First-principles data

Q: What does PBEsol give for Al_Ga in elemental gallium-I (substitution level 1/32) (remark: doubtful)?
A: The density of electronic states g(E) within roughly 0.4 eV on either side of the Fermi level is 0.223 states/eV per atom.

Task: estimate the PBE result for CSi3 (space group R-3, No. 148) (remark: doubtful).
Answer: density of electronic states g(E) within roughly 0.4 eV on either side of the Fermi level 0.149 states/eV per atom

Q: What does PBE give for Cl_O (site 3 of 3) in O8Ru3Ti (space group Cmmm, No. 65) (substitution level 1/16)?
A: The density of electronic states g(E) within roughly 0.4 eV on either side of the Fermi level is 0.607 states/eV per atom.

Q: What does PBEsol give for Tl_Ni^{0} in Ni2S2Tl (space group I4/mmm, No. 139) (supercell size: 25 atoms)?
A: The density of electronic states g(E) within roughly 0.4 eV on either side of the Fermi level is 0.784 states/eV per atom.

Q: What does LAK give for Al3Rh (space group Pm-3m, No. 221)?
A: The density of electronic states g(E) within roughly 0.4 eV on either side of the Fermi level is 0.257 states/eV per atom.

Task: estimate the PBE+D3(BJ) result for V_Se^{0} (site 1 of 7) in Hf3Se7TaTe (space group P3m1, No. 156) (supercell size: 36 atoms).
Answer: density of electronic states g(E) within roughly 0.4 eV on either side of the Fermi level 0.408 states/eV per atom

Task: estimate the LDA result for V_Cu^{0} (site 3 of 3) in η2-AlCu (space group C2/m, No. 12) (supercell size: 30 atoms).
Answer: density of electronic states g(E) within roughly 0.4 eV on either side of the Fermi level 0.202 states/eV per atom

Task: estimate the r2SCAN result for Al8CuMo2Ni (space group P4/mmm, No. 123).
Answer: density of electronic states g(E) within roughly 0.4 eV on either side of the Fermi level 0.176 states/eV per atom

Task: estimate the PBE result for V_Fe^{0} in BaFe2HfSi2 (space group P4mm, No. 99) (supercell size: 24 atoms).
Answer: density of electronic states g(E) within roughly 0.4 eV on either side of the Fermi level 0.789 states/eV per atom, spin polarisation near the Fermi level -0.58 %, total magnetic moment per cell 0.551 μB and maximum spin magnetic moment on a single atom 0.234 μB

Task: estimate the PBE result for As3Cu8Sb (space group Amm2, No. 38).
Answer: density of electronic states g(E) within roughly 0.4 eV on either side of the Fermi level 0.320 states/eV per atom

Task: estimate the PBE result for Ag3Cu2Mg3 (space group C222, No. 21).
Answer: density of electronic states g(E) within roughly 0.4 eV on either side of the Fermi level 0.280 states/eV per atom

Task: estimate the GFN1-xTB (tight binding) result for V_Si^{0} (site 1 of 4) in Ge5Si4Sn (space group R3m, No. 160) (supercell size: 30 atoms).
Answer: density of electronic states g(E) within roughly 0.4 eV on either side of the Fermi level 0.349 states/eV per atom

Q: What does LAK give for MoNbS4 (space group Pmmn, No. 59) (remark: doubtful)?
A: The density of electronic states g(E) within roughly 0.4 eV on either side of the Fermi level is 0.407 states/eV per atom.

Task: estimate the PBE result for Co6TiW (space group P4/mmm, No. 123).
Answer: density of electronic states g(E) within roughly 0.4 eV on either side of the Fermi level 1.067 states/eV per atom

Q: What does LDA give for Co2NiRuSi8 (space group I4/mmm)?
A: The density of electronic states g(E) within roughly 0.4 eV on either side of the Fermi level is 0.354 states/eV per atom and the enthalpy of mixing ΔH_mix from the P4/mmm end members CoNiSi4 and CoRuSi4 is 2.300 meV/atom.

Task: estimate the PBEsol result for Bi2P2S3 (space group C2/m, No. 12) (remark: doubtful: the cells may differ in a second way, such as a distortion that only some of them made, so their differences needn't come from the stated change).
Answer: density of electronic states g(E) within roughly 0.4 eV on either side of the Fermi level 0.299 states/eV per atom

Q: What does PBE give for V_As^{0} in AlAsGaN (space group R3m, No. 160) (supercell size: 28 atoms)?
A: The density of electronic states g(E) within roughly 0.4 eV on either side of the Fermi level is 0.127 states/eV per atom.

Q: What does r2SCAN+rVV10 give for AgAlSb2Te5 (space group P3m1, No. 156)?
A: The density of electronic states g(E) within roughly 0.4 eV on either side of the Fermi level is 0.214 states/eV per atom.

Task: estimate the r2SCAN+D3(BJ) result for Se_i^{0} in NbSe4W (space group P-6m2, No. 187) (supercell size: 54 atoms).
Answer: density of electronic states g(E) within roughly 0.4 eV on either side of the Fermi level 0.262 states/eV per atom

Task: estimate the LDA result for Si3CGe2 (space group Cm).
Answer: density of electronic states g(E) within roughly 0.4 eV on either side of the Fermi level 0.136 states/eV per atom

Q: What does r2SCAN give for a neutral N vacancy (next to 6 Zr) in ZrTiN2 (space group R-3m) (32-atom cell)?
A: The density of electronic states g(E) within roughly 0.4 eV on either side of the Fermi level is 0.364 states/eV per atom.

Q: What does PBE give for P substituting for C in Hf4CN3 (space group Pm-3m) (25% P) (remark: doubtful: the k-mesh, or the interpolation on it, may be too coarse)?
A: The density of electronic states g(E) within roughly 0.4 eV on either side of the Fermi level is 0.298 states/eV per atom.

Q: What does PBEsol give for Ag_Cu in Al2CuN4Si (space group P-6m2, No. 187) (substitution level 1/4)?
A: The density of electronic states g(E) within roughly 0.4 eV on either side of the Fermi level is 0.157 states/eV per atom.

Q: What does PBE give for Hf_Zr (11-fold site) in Bi2CuZr6 (space group P-62m, No. 189) (8.33% Hf-doped)?
A: The density of electronic states g(E) within roughly 0.4 eV on either side of the Fermi level is 0.805 states/eV per atom.